When LaNa₂Ba (space group P4/mmm) is calculated with DFT (r2SCAN), the lowest optical phonon at the zone centre (negative if imaginary) is 27.27 cm⁻¹.

We ran DFT-PBEsol on RuLu₂LiO₆ (space group P2₁/c) and found that its lowest optical phonon at the zone centre (negative if imaginary) is 57.15 cm⁻¹.